Computed values

Crystal & System & Functional & Remark & Core-level F 1s binding energy (from the vacuum level of the adsorbate-free surface, calibrated to one measured line) [eV] \\
\hline
fluorinated monoclinic HfO2(-111) with a surface F density of 18.3 × 10¹⁴ cm⁻² & F atom (bonded to B, and to Hf of the surface) of intact adsorbed BF3, surface coverage 0.76 nm⁻² & r²SCAN ΔSCF on r²SCAN+rVV10 geometries & its lab check passed, but had no case like this; the surface is metastable, as it has a lower form; a bond of the surface opens & 693.39 \\